Simulation summary

Calculations on InAlP2 (space group P-4m2) with LDA yield an average volume per atom of 22.2 Å^3/atom.